Calculated properties

Formula; Symmetry; System; Theory; Remark; Result
Mo2C; Pbcn; dissolved Ta, rich limits set by the pure elements or spontaneous vacancies, ignoring other compounds; RPBE on r2SCAN geometries; not checked against measurements; "equilibrium E_a for interstitial diffusion from the ground-state site, Mo-rich 7.55 eV; equilibrium E_a for interstitial diffusion from the ground-state site, C-rich 7.82 eV"
Pca2_1 ZrO₂ (010) slab in vacuum (6 cation layers); -; polar axis c, with 1 HCl taken up on each face per 27 Å² cell; LDA on r2SCAN+rVV10 geometries; "not checked against measurements; the bare film is only metastable"; ΔE per adsorbed HCl with respect to the clean film (negative when adsorption is favored) -2.308 eV
Pd(100) slab, initially bare, with Cl surface coverage of 6.6 atoms per square nanometre; -; 1.21 nm² cell; RPBE//r2SCAN+rVV10; "its electronic state is in doubt; r2SCAN+rVV10 missed its lab check on level shifts; r2SCAN+rVV10's magnetism here may be an artefact"; "electron work function 5.41 eV; work-function difference, modified minus unmodified surface 0.51 eV"
4H-carborundum; No. 186; Fe-for-Si substitution, on the hexagonal site of Si, net spin 5 μB at charge -1 and 4 μB at charge -2; HISS; this method missed its lab check; "E(−2/−1) - E_VBM 2.95 eV; E_CBM - E(−2/−1) 0.73 eV"
a single Ag adatom on Ta(110) under 3% of biaxial compression; -; -; transition-state theory on RPBE with r2SCAN+rVV10's prefactor; not checked against measurements; "hopping rate per path in the easiest direction at 25 °C 2e+08 s⁻¹; hopping rate per path in the easiest direction at 100 °C 1.1e+09 s⁻¹; hopping rate per path in the easiest direction at 250 °C 8.1e+09 s⁻¹; hopping rate per path in the easiest direction at 400 °C 2.4e+10 s⁻¹"
zinc-blende GaSb; F-43m; Zn on Ga's site next to a vacancy of Sb, in its lowest form at each charge; DD-r2SCAN; not checked against measurements; "relaxation volume (charge state +2, electron reservoir at the VBM) 26.0 Å^3; ΔV_rel (q = +2, E_F = E_C) 72.5 Å^3; rate of change of the formation energy with equibiaxial tensile strain in (001), charge +2, Fermi level at the top of the valence band -103 meV/%; minimum ∂E_form/∂ε over orientations, uniaxial tension along [110] with lateral relaxation, charge state +2, Fermi level at E_v -58 meV/%; strain coefficient of the formation energy (tension positive) for uniaxial loading along [110] with free lateral relaxation, most positive over orientations, charge +2, Fermi level at E_V -42 meV/%"
the reaction CH3CH(CH3)OH* → CH3C(CH3)OH* + H* on Mo(110) precovered with 1.8 CH2CHCHCH2 per nm²; -; 1.12 nm² cell; r2SCAN+rVV10//rev-vdW-DF2; "the same calculation in rev-vdW-DF2 missed its lab check on clean surfaces' barriers; the layer has a lower arrangement that the search missed"; "forward barrier E_a,fwd, referenced to the adsorbed reactant 1.01 eV; TS energy shift, covered minus clean surface, gas-referenced 0.33 eV"
gas-phase dissociative electron attachment e⁻ + CrO2(OH)(OiPr) → CrO2(OH) + OiPr⁻; -; -; r2SCAN-D4//ωB97X-D3(BJ); "not checked against measurements; the double hybrid and the other functionals disagree"; E_th (thermochemical, 0 K) 1.79 eV
anatase TiO2; I41/amd; Cr on Ti's site, charge 0, spin 1, about C2v symmetry, nucleus: O with 1 Cr at 1.77 Å and 2 Ti at 2.04 Å, 1.77 Å from the atom with the most spin; HSE06; -; "isotropic hyperfine parameter a for ¹⁷O 6.53 MHz; ¹⁷O dipolar hyperfine coupling T (A∥ = a_iso + 2T) 7.41 MHz; oxygen-17 quadrupole coupling constant (QCC) 1.33 MHz; asymmetry parameter of the electric-field-gradient (EFG) tensor 0.17; atomic spin population (Voronoi partitioning) -0.096 electrons; s-orbital spin population in the atom's PAW sphere -0.003 electrons"
amorphous oxide of In and Ga in the atomic ratio 1:2; -; 48 Ga atoms, defect-free, quenched sample 3; LAK on r2SCAN geometries; "such values missed their lab check; a learned potential made the glass"; "overall mean magnitude of the ⁷¹Ga NMR quadrupolar coupling C_Q 17.1 MHz; magnitude of the ⁷¹Ga quadrupole coupling constant C_Q averaged over the 26 atoms with 4 O nearest neighbors 17.5 MHz; magnitude of the ⁷¹Ga quadrupole coupling constant C_Q averaged over the 18 atoms with 5 O nearest neighbors 17.6 MHz; magnitude of the ⁷¹Ga quadrupole coupling constant C_Q averaged over the 4 atoms with 6 O nearest neighbors 12.1 MHz"
hydroxylated α-Al₂O₃(0001) surface with 15.3 bridging OH groups per nm²; -; "surface O atom (bonded to 2 Al, and to Al of the adsorbate; level with the adsorbate-free surface's top heavy atom) beside the adsorbed product of the step O-H* + AlMe2(OiPr) → O-AlMe(OiPr)* + CH4, coverage 0.73 per nm²"; r2SCAN+rVV10; the product may have lower forms; "minimum O–Al bond length 1.79 Å; d_max(O–Al) 1.87 Å; substrate–adsorbate bond distance d(O–Al) 1.75 Å"
wurtzite aluminium nitride; No. 186; Ca-for-Al substitution, charge -1; r2SCAN + T-matrix; "not checked against measurements; the defect's scattering is probably a little low; a charged defect's resonance can depend on the cell's size"; lowest phonon resonance frequency (sharp or broad resonance) in the scattering phase shifts 4.7 THz
MoF₆* → MoF₅* + F* step on Si-terminated Mo₃Si(110) at a N(CH₃)₂ precoverage of 3.0 nm⁻²; -; 1.35 nm² cell; harmonic transition-state theory on r2SCAN+rVV10//rev-vdW-DF2; "the same calculation in rev-vdW-DF2 missed its lab check on clean surfaces' barriers; the layer rearranges into a higher form than its reference, and a lower one may exist; may be too fast, as any rise to the separated fragments isn't counted"; "decadic logarithm of the forward rate coefficient in s⁻¹ at 200 °C 5.9; decadic logarithm of the forward rate coefficient in s⁻¹ at 300 °C 7.0; decadic logarithm of the forward rate coefficient in s⁻¹ at 400 °C 7.8"
adsorbed NH₃ + adsorbed O → adsorbed NH₂ + adsorbed OH on Al-terminated NiAl(100); -; -; harmonic transition-state theory on RPBE//rev-vdW-DF2; -; log10 of the backward rate constant in site⁻¹ s⁻¹ at 300 °C and unit coverages 8.6
planar-constrained hexagonal h-AlN with 8.33% of the cations replaced by Sr and 8.33% by Ti; -; stress-free, one quasi-random Al40Sr4Ti4N48 cell; HSE06 on r2SCAN+rVV10 geometries; this method missed its lab check; theoretical E_gap (counting any defect levels) 2.30 eV
Cl-for-Si substitution at the Σ5 (310)[001] STGB of fluorite CoSi₂; -; substituting on the most compressed Si site, one solute atom per 0.89 nm²; r2SCAN; "not checked against measurements; the solute relaxes over 1 Å off that site"; solute segregation energy, referenced to a substitutional site in bulk CoSi₂ (negative values favour segregation) -0.07 eV
amorphous oxide of In and Zn in the atomic ratio 2:1; -; In atom (bonded to 4 O at 2.00 to 2.15 Å), defect-free, quenched sample 7; LAK on r2SCAN geometries; "such values missed their lab check, which had only other elements; a learned potential made the glass; the sign means little, as η is near 1"; ¹¹⁵In nuclear quadrupole coupling constant (C_Q) -245 MHz
adsorbed 2-atom Au cluster on hydroxylated monoclinic-phase HfO₂(1̄11) carrying 2.3 terminal and 2.3 bridging OH per nm²; -; unreacted with the surface; rev-vdW-DF2; the same calculation in r2SCAN+rVV10 missed its lab check; heaped or upright minus flat-lying energy difference 0.49 eV
bare GaN(10-10); -; "surface Ga atom (bonded to 3 N, and to C of the adsorbate; 0.1 Å above the adsorbate-free surface's top heavy atom; one of 2 alike) beside intact adsorbed hexafluorobutadiene, coverage 1.01 per nm²"; r2SCAN+rVV10; -; "minimum Ga–N bond length 1.92 Å; d_max(Ga–N) 2.08 Å; substrate–adsorbate bond distance d(Ga–C) 2.07 Å"
(101)-oriented ZnF₂ surface; -; reaction Zn(acac)* + F* + Hacac(g) → Zn(acac)2* + HF(g) at a top Zn atom (originally bonded to 5 F), 1.32 nm² cell; r2SCAN+rVV10; "not checked against measurements; a state may be metastable"; ΔE_uptake of the ligand -0.22 eV
hydroxylated hexagonal La₂O₃(0001) (10.0 OH/nm²); -; "surface O atom (bonded to 2 La, and to Zr of the adsorbate; 0.1 Å below the adsorbate-free surface's top heavy atom) beside the adsorbed product of the step O-H* + O-Zr(C5H5)(NMe2)2* → (O)2Zr(C5H5)(NMe2)* + HNMe2 (earlier: ZrCp(NMe2)3 binds at O-H and loses NMe2 as HNMe2), coverage 0.83 per nm²"; r2SCAN on r2SCAN+rVV10 geometries; "one of several forms of this termination; the surface is metastable, as it has a lower form; the product may have lower forms"; Bader charge on O in the ground state -1.30 e
Pca2₁ Hf₀.₂₅Zr₀.₇₅O₂ with 6.25% Y on cation sites, compensated by vacancies on 1.56% of O sites; -; stress-free, one quasi-random Zr23Hf7Y2O63 cell, uniform polarization reversal through the tetragonal structure; r2SCAN; "the same calculation in r2SCAN+rVV10 missed its lab check; real films switch at far lower fields"; "intrinsic E_c from the steepest slope of the path (forward) 8.7 MV/cm; intrinsic E_c from the steepest slope of the path (backward) 6.9 MV/cm"
CCCHCCF on Al/Cu-terminated θ-CuAl₂(101); -; -; r2SCAN+rVV10//rev-vdW-DF2; the same calculation in rev-vdW-DF2 missed its lab check; E_f [CH₄(g)/HF(g)/H₂(g) reference] 9.49 eV
ZB gallium monoarsenide; -; interstitial Li atom, charge +1, Td symmetry, local vibrational mode: the only one, 3-fold degenerate; r2SCAN; -; "fraction of the mode's kinetic energy localized on the defect's Li atom 0.86; highest single-atom kinetic energy fraction of the mode among 4 As neighbors at 2.50 Å from the defect Li atom 0.02; fraction of the mode's kinetic energy on an As atom 2.50 Å from the defect's Li (2nd largest fraction among 4 such atoms) 0.02; fraction of the mode's kinetic energy on an As atom 2.50 Å from the defect's Li (3rd largest fraction among 4 such atoms) 0.02; 4th largest fractional contribution to the kinetic energy of the mode among the 4 arsenic atoms 2.50 Å from the defect's lithium atom 0.02"